| compound | space group | system | method | electronic DOS in a window of about ±0.2 eV centered on the Fermi energy [states/eV per atom] |
|---|---|---|---|---|
| AgHfSc(001) slab | Pnma | t_film = 18.1 Å | r2SCAN+SOC | 1.385 |
| Hf3Al2 | - | (100) film, about 11 Å thick, with In for the outermost Al | HSE06 | 0.723 |